Calculated properties

According to rMS-RPBEl, the (100) surface of Sr6InAl [#139] (t_film = 14.3 Å) (remark: doubtful) has a mean density of states in a window of roughly ±0.2 eV centred on E_F of 0.769 states/eV per atom.